{"formula": "YScGa2", "sg": "Amm2", "xc": "HSE06", "bulk modulus [GPa]": 75}
{"formula": "Nb2PtNi", "sg": "P4/mmm", "xc": "HSE06", "calculated band gap [eV]": 0.00}
{"formula": "Ga2Cu2ScY", "sg": "P-3m1", "xc": "LDA", "formation energy [eV per atom]": -0.57}
{"formula": "Pd2Mg2Ca", "sg": "I4/mmm", "xc": "PET-OMat-S (machine-learned potential)", "volume [Å³ per atom]": 21.4}
{"formula": "ordered ScZn0.25Cd0.75Sn", "sg": "Imm2", "xc": "PBEsol", "volume [Å³ per atom]": 21.2}
{"formula": "InTa3", "sg": "P4/mmm", "case": "under biaxial strain of +2.4% in the (100) plane, other dimensions fixed", "xc": "r²SCAN", "remark": "without LO-TO splitting", "highest zone-center phonon [cm⁻¹]": 172}
{"formula": "SnS2", "sg": "R-3m", "case": "+0.8% equibiaxial strain in (0001)", "xc": "HSE06+D3(BJ)", "volume [Å³ per atom]": 22.0}
{"formula": "ordered ScSb0.2P0.8", "sg": "Immm", "case": "constrained to the Y5SbP4 lattice", "xc": "MACE-MPA-0 (machine-learned potential)", "lowest optical phonon at the zone centre (negative if imaginary) [cm⁻¹]": 17.84}